First-principles data

Cd₃GeO₅ (P2₁, no. 4) by r²SCAN -> ΔHf -1.5 eV per atom